Computed values

Formula  Case  Functional  Remark  Vacuum-level difference ΔE_vac between the two sides (absolute value) [eV]
a free-standing (010) film of 6 cation layers cut from polar orthorhombic (Pca21) HfO2  polar axis c, with 1 HF taken up on each face per 26 Å² cell  PBEsol on r2SCAN+rVV10 geometries  not checked against measurements; sensitive to the arrangement of H  0.00